Compound & Space group & Theory & Result \\
\hline
VCrTa$_3$C$_5$ & R3m, rhombohedral & PBE & density 11.34 g/cm³; mean distance to the nearest neighbour 2.167 Å; lattice constant a 3.109 Å; lattice constant c 37.06 Å; mean distance from the Cr site to its 6 nearest neighbours 2.112 Å \\
Sc$_3$InO$_6$ & R3, rhombohedral & PBE & density 4.670 g/cm³; mean distance to the nearest neighbour 2.087 Å; lattice constant a 5.418 Å; lattice constant c 14.51 Å; mean distance from the Sc site to its 6 nearest neighbours 2.148 Å \\
Cd$_3$Te$_3$O$_{10}$ & P2$_1$, monoclinic & PBEsol & density 6.252 g/cm³; mean distance to the nearest neighbour 1.953 Å; lattice constant a 8.438 Å; lattice constant b 5.443 Å; lattice constant c 10.84 Å; β of the conventional cell 110.2 ° \\
TaSiC$_2$ & P3m1, trigonal & PBE & density 7.817 g/cm³; mean distance to the nearest neighbour 1.976 Å; lattice constant a 3.221 Å; lattice constant c 11.02 Å; mean distance from the Ta site to its 4 nearest neighbours 2.078 Å \\